First-principles data

Si₄₄O₆₆ model of amorphous SiOₓ with x = 1.5, reaction Si-Si + HCl → Si-Cl + H-Si of one molecule with one Si-Si bond, at one 2.31 Å bond picked as typical, with the attacked Si bonded to 1 O and 3 Si, and the leaving Si to 3 O and 1 Si at angles of 105°, 111° and 116° to the bond | PBE0-D3(BJ) on r2SCAN+rVV10 geometries (remark: barely checked against measurements; the glass is a bond-switching model; other bonds change too; probably about 0.2 eV too low, to judge by coupled cluster on molecules) | transition-state energy (relative to the free gas and the empty glass) 1.65 eV | activation barrier (from the molecule's lowest state beside the bond) 1.93 eV
amorphous La₂Si₂O₇ network, reaction Si-O + HF → Si-F + H-O of one molecule with one Si-O bond, at one 1.61 Å bond picked for a low transition state, with the attacked Si bonded to 4 O, and the leaving O to 1 Si and 2 La at angles of 121° and 125° to the bond | r2SCAN+rVV10 (remark: barely checked against measurements; a learned potential made the glass; other bonds change too; probably about 0.2 eV too low, to judge by coupled cluster on molecules; the search is unsure in glasses with a metal; the attacked bond doesn't fully break) | transition-state energy (relative to the free gas and the empty glass) -0.63 eV
hydroxylated HfO₂ (monoclinic) (-111), 2.3 terminal + 2.3 bridging OH/nm^2, reaction O-H* + WCl5 → O-WCl4* + HCl (first ligand exchange), 1.31 nm² cell | RPBE//r2SCAN+rVV10 (remark: r2SCAN+rVV10 missed its lab check on barriers; a higher saddle may lie on the way) | transition-state energy (relative to the separated reactants) 0.27 eV | reverse barrier (from the adsorbed products) 1.01 eV
(0001) surface of β-Si₃N₄ terminated by OH (6.0 nm⁻²) and NH (6.0 nm⁻²), etch step (*N)2(*NH)Si(OH) + HF(g) + NH3(g) → (*N)2SiF(OH)···*NH2 + NH3(g) (HF adding across the Si-N back bond (to *NH), with NH3 as the proton's relay), 1.50 nm² cell | HSE06-D3(BJ)//r2SCAN+rVV10 with a ωB97M-V cluster correction (remark: r2SCAN+rVV10 missed its lab check on barriers; a higher saddle may lie on the way; a lower path may exist; the saddle covers only a later part of the step; the surface is metastable, as it has a lower form) | transition-state energy (relative to the separated reactants) 0.18 eV
clean β2(2×4)-reconstructed InAs(001), reaction Sb(CH3)3(g) → Sb(CH3)2* + CH3* (dissociative adsorption) at the two atoms of one dimer (bare As and bare As), the dimer is a top one, 2.96 nm² cell | r2SCAN+rVV10 (remark: this method missed its lab check on barriers; a higher saddle may lie on the way; the saddle covers only part of the step) | transition-state energy (relative to the separated reactants) 1.52 eV
amorphous As2Se3, reaction Se-Se + HCl → Se-Cl + H-Se of one molecule with one Se-Se bond, at one 2.36 Å bond picked for a low transition state, with the attacked Se bonded to 1 Se and 1 As, and the leaving Se to 1 Se and 1 As at an angle of 99° to the bond | r2SCAN on r2SCAN+rVV10 geometries (remark: barely checked against measurements; a learned potential made the glass; other bonds change too; probably about 0.2 eV too low, to judge by coupled cluster on molecules; the highest of 2 saddles; a higher saddle may lie on the way) | transition-state energy (relative to the free gas and the empty glass) 1.26 eV | activation barrier (from the molecule's lowest state beside the bond) 0.76 eV
amorphous ZrSiO₄ network, reaction Zr-O + NH3 → Zr-NH2 + H-O of one molecule with one Zr-O bond, at one 1.99 Å bond picked as typical, with the attacked Zr bonded to 6 O, and the leaving O to 3 Zr at angles of 107° and 119° to the bond | r2SCAN+rVV10 (remark: barely checked against measurements; a learned potential made the glass; other bonds change too; probably about 0.2 eV too low, to judge by coupled cluster on molecules; the search is unsure in glasses with a metal; the attacked bond doesn't fully break) | transition-state energy (relative to the free gas and the empty glass) 1.88 eV | activation barrier (from the molecule's lowest state beside the bond) 1.74 eV
BPSG with an atomic ratio B:P:Si = 3:2:14 (modeled as Si₂₈B₆P₄O₇₅), reaction B-O + H2S → B-SH + H-O of one molecule with one B-O bond, lowest found in a search over such bonds | r2SCAN+rVV10 (remark: barely checked against measurements; the glass is a bond-switching model; probably about 0.2 eV too low, to judge by coupled cluster on molecules; the attacked bond doesn't fully break; a higher saddle may lie on the way) | transition-state energy (relative to the free gas and the empty glass) 1.00 eV
amorphous InGaZnO₄ network, reaction In-O + H2 → In-H + H-O of one molecule with one In-O bond, at one 2.09 Å bond picked for a low transition state, with the attacked In bonded to 5 O, and the leaving O to 1 Zn and 2 In at angles of 93° and 132° to the bond | rev-vdW-DF2 on r2SCAN+rVV10 geometries (remark: barely checked against measurements; a learned potential made the glass; other bonds change too; probably about 0.2 eV too low, to judge by coupled cluster on molecules; the search is unsure in glasses with a metal; reducing the cations instead may be far more favourable; includes a lasting rearrangement of the glass) | transition-state energy (relative to the free gas and the empty glass) 0.67 eV
hydrogenated amorphous silicon carbide (SiC:H) with 42% H (modelled as Si40C44H60), reaction Si-CH3 + H2S → Si-SH + CH4 of one molecule with one Si-CH3 bond, lowest found in a search over such bonds | r2SCAN on r2SCAN+rVV10 geometries (remark: barely checked against measurements; the glass is a bond-switching model; probably about 0.2 eV too low, to judge by coupled cluster on molecules) | transition-state energy (relative to the free gas and the empty glass) 2.23 eV
amorphous SnO2, reaction Sn-O + CH3OH → Sn-OCH3 + H-O of one molecule with one Sn-O bond, at one 2.09 Å bond picked for a low product, with the attacked Sn bonded to 6 O, and the leaving O to 3 Sn at angles of 106° and 124° to the bond | rev-vdW-DF2 on r2SCAN+rVV10 geometries (remark: barely checked against measurements; a learned potential made the glass; probably about 0.2 eV too low, to judge by coupled cluster on molecules; the search is unsure in glasses with a metal; a higher saddle may lie on the way) | transition-state energy (relative to the free gas and the empty glass) 1.92 eV
Si(100)-(2×1), with one Br on each dimer atom, etch step (*Si)2(*SiBr)SiBr + Cl(g) → (*Si)2SiBrCl + *SiBr• (Cl• breaking the Si-Si dimer bond), 1.18 nm² cell | RPBE//r2SCAN+rVV10 (remark: r2SCAN+rVV10 missed its lab check on barriers; a barrierless path may exist; semilocal DFT tends to lower or remove radicals' barriers; without the halogen atom's spin-orbit coupling) | transition-state energy (relative to the separated reactants) 0.41 eV